DFT results

[DFT (r2SCAN)] tetragonal Nb5S2 (110) surface [I4/mmm], 4.7 Å thick film: surface formation energy = 1.58 J/m2
[optPBE-vdW] monoclinic Cr5W (100) surface [C2/m], 8.6 Å thick film (remark: doubtful: it includes the strain energy of another functional's geometry): surface formation energy = 3.45 J/m2
[DFT (PBEsol)] orthorhombic CuLa3 (100) surface [Imm2], 3.6 Å thick film: surface formation energy = 1.03 J/m2
[EAM (force field)] hexagonal Zr4Mg3 (0001) surface [P6_3/m], 12.4 Å thick film: surface formation energy = 1.22 J/m2
[optPBE-vdW] monoclinic Mo2W2V7 (001) surface [C2/m], 5.7 Å thick film (remark: doubtful: it includes the strain energy of another functional's geometry): surface formation energy = 2.98 J/m2
[HSE03] trigonal Al6CuPt3 (11-20) surface [P3m1], 6.3 Å thick film (remark: doubtful: it includes the strain energy of another functional's geometry): surface formation energy = 1.46 J/m2
[HSE12s] RbHgBr3 [C2/m], (110) surface, 8.3 Å film (remark: doubtful: it includes the strain energy of another functional's geometry): surface formation energy = 0.07 J/m2
[MACE-MPA-0 (machine-learned potential)] hexagonal Al2NiPtTi2 (11-20) surface [P-6m2], 6.5 Å thick film: surface formation energy = 1.83 J/m2
[r2SCAN+D3(BJ)] monoclinic Ga2Ag2SSe3 (100) surface [C2], 16.3 Å thick film: surface formation energy = 0.83 J/m2
[DFT (PBEsol)] orthorhombic ordered Pt3Ge1.5Si0.5 (010) surface [Amm2], 5.2 Å thick film: surface formation energy = 1.36 J/m2
[hybrid DFT (HSE06)] YNiGe2 [Cmcm], (001) surface, 6.2 Å film (remark: doubtful: it includes the strain energy of another functional's geometry): surface formation energy = 1.24 J/m2
[DFT-LDA] rhombohedral Cd2Mg2KAs3 (11-20) surface [R-3m], 8.8 Å thick film (remark: doubtful: it includes the strain energy of another functional's geometry): surface formation energy = 0.59 J/m2
[rMS-RPBEl] trigonal Zn2YbAs2 (11-20) surface [P-3m1], 8.3 Å thick film (remark: doubtful: it includes the strain energy of another functional's geometry): surface formation energy = 0.62 J/m2
[EAM (force field)] TaPt [Pmma], (100) surface, 16.1 Å film: surface formation energy = 1.78 J/m2
[hybrid DFT (HSE06)] TiNb2Mo3 [Amm2], (010) surface, 11.4 Å film (remark: doubtful: it includes the strain energy of another functional's geometry): surface formation energy = 2.66 J/m2
[hybrid DFT (HSE06)] tetragonal CuAu (110) surface [I4_1/amd], 12.0 Å thick film (remark: doubtful: it includes the strain energy of another functional's geometry): surface formation energy = 1.18 J/m2
[hybrid DFT (HSE06)] RhIn2 [Fm-3m], (110) surface, 11.1 Å film (remark: doubtful: it includes the strain energy of another functional's geometry): surface formation energy = 0.99 J/m2
[DFT (r2SCAN)] trigonal CuBaTeO6 (11-20) surface [P312], 10.3 Å thick film: surface formation energy = 1.00 J/m2
[WC] tetragonal SnPb3Se3Te (110) surface [P4mm], 15.7 Å thick film (remark: doubtful: it includes the strain energy of another functional's geometry): surface formation energy = 0.30 J/m2
[r2SCAN+D3(BJ)-ATM] monoclinic In3Pd2Ca2 (110) surface [C2/m], 8.0 Å thick film: surface formation energy = 1.17 J/m2
[r2SCAN+D4] monoclinic AlIn4As3Sb2 (010) surface [Cm], 6.5 Å thick film (remark: doubtful: it includes the strain energy of another functional's geometry): surface formation energy = 0.65 J/m2
[DFT (r2SCAN)] rhombohedral In2Te3 (10-11) surface [R-3c], 12.2 Å thick film: surface formation energy = 0.03 J/m2
[EAM (force field)] L12 TiPd3 [Pm-3m], (311) surface, 7.0 Å film: surface formation energy = 1.70 J/m2
[DFT (PBEsol)] LaPd2Sn2 [C2/m], (010) surface, 13.6 Å film: surface formation energy = 1.29 J/m2
[EAM (force field)] monoclinic MoW4Ta2 (010) surface [Cm], 6.7 Å thick film: surface formation energy = 2.36 J/m2
[hybrid DFT (HSE06)] monoclinic WZn2O4 (001) surface [C2/c], 8.7 Å thick film (remark: doubtful: the cells may differ in a second way, such as a distortion that only some of them made, so their differences needn't come from the stated change): surface formation energy = 0.71 J/m2
[SOGGA] orthorhombic IrPTe (010) surface [Pmn2_1], 9.8 Å thick film: surface formation energy = 1.57 J/m2
[DFT (r2SCAN)] FeCoSi [P-62m], (10-10) surface, 5.1 Å film (remark: doubtful): surface formation energy = 2.52 J/m2
[hybrid DFT (HSE06)] Ti2Al3 [P4/m], (110) surface, 4.4 Å film (remark: doubtful: it includes the strain energy of another functional's geometry): surface formation energy = 2.34 J/m2
[AM05] hexagonal AuCaSb (11-20) surface [P6_3mc], 7.0 Å thick film: surface formation energy = 0.85 J/m2
[PET-OMAD-S (machine-learned potential)] tetragonal Zn2BaSi2 (100) surface [I4/mmm], 6.7 Å thick film: surface formation energy = 0.84 J/m2
[SevenNet-0 (machine-learned potential)] Co8Si [I4/mmm], (110) surface, 10.4 Å film: surface formation energy = 2.22 J/m2